Crystal	Symmetry	System	Theory	Mean voltage with K down to 0.05 V [V]	Capacity for K down to 0.05 V [mAh/g]	Change of volume with K down to 0.05 V [%]
rhombohedral Sn2KSb2	R-3m	metal: K, role: anode	r2SCAN+rVV10	0.65	361	197